Calculated properties

| formula | symmetry | theory | bulk modulus B0 [GPa] |
|---|---|---|---|
| TaNbCN | Pmn21 | MACE-MPA-0 (machine-learned potential) | 313 |
| Sc5Ga3N8 | Immm | DFT-PBEsol | 210 |
| Eu2PdPtGe6 | Amm2 | MACE-MPA-0 (machine-learned potential) | 74 |
| TaRhRuCu | F-43m | DFT-PBEsol | 254 |
| Ag2HgSiSe2Te2 | Fmm2 | PET-OMAD-S (machine-learned potential) | 48 |
| Zr2Mo2CN | P2/m | DFT-PBEsol | 212 |
| ordered Mg0.25Cd0.75S0.5Se0.5 | Pm | DFT-PBEsol | 55 |
| Mg4BeSe2Te3 | Imm2 | DFT-PBEsol | 44 |
| HfZrC | P3m1 | DFT-PBEsol | 132 |
| Ru3Al5 | P-6m2 | PET-OMat-S (machine-learned potential) | 146 |
| Ru3Zn | Pmmm | DFT-PBEsol | 276 |
| Ta8Ag | I4/mmm | DFT-PBEsol | 201 |
| IrNiCu2 | P4mm | DFT-PBEsol | 222 |
| NbAu3 | Pmmn | PET-OMat-S (machine-learned potential) | 158 |
| Cd3SnSeTe3 | P4/mmm | DFT-PBEsol | 55 |
| Mg2Sc6O | Fm-3m | DFT-r2SCAN | 66 |
| La2AlCd | P4/mmm | DFT-PBEsol | 50 |
| CoZnSi | P21/m | SevenNet-0 (machine-learned potential) | 112 |
| Ni4Zn3Al | I4/mmm | DFT-HSE06 | 157 |
| ZrCuGa | F-43m | PET-OMat-S (machine-learned potential) | 110 |
| TaNiCoCu3 | R3m | MACE-MPA-0 (machine-learned potential) | 195 |
| Cd2ScIn3O8 | R-3m | MACE-MPA-0+D3(BJ) (machine-learned potential) | 135 |
| WIr2Ni | P4/mmm | DFT-PBEsol | 338 |
| Hf4ZnO2S | P-6m2 | MACE-MPA-0 (machine-learned potential) | 144 |